{"formula": "amorphous oxide with a metal composition of In:Ga:Zn = 1:4:1", "case": "Ga atom (bonded to 4 O; 3.42 Å from the defect) at an O vacancy holding one H (charge -1; as H on metal; the missing O was bonded to 1 In, 2 Ga and 1 Zn; nearest metals Ga at 1.7 Å, Zn at 2.1 Å, In at 2.3 Å, Ga at 2.6 Å and Ga at 3.4 Å)", "xc": "r²SCAN", "remark": "such values missed their lab check; a learned potential made the glass; metals trap two of the electrons, and in HSE06 such forms are almost never as stable as charge +1; includes a lasting rearrangement of the glass", "quadrupole coupling C_Q of ⁷¹Ga [MHz]": 9.7, "field-gradient asymmetry η": 0.18}